Calculated properties

We ran r2SCAN ΔSCF on r2SCAN+rVV10 geometries on a C atom (bonded to H, 2 C and Zr; one of 5 alike) of intact adsorbed ZrCp(NMe2)3 on clean C54-TiSi$_{2}$(001) (coverage = 0.64/nm2) (remark: its lab check passed, but had no case like this; the thin slab distorts; the surface is metastable, as it has a lower form; at best metastable, as a reacted form is lower; a charge-transfer final state, so the main line may lie higher) and found that its core-level C 1s binding energy (from the Fermi level, calibrated to one measured line) is 285.28 eV.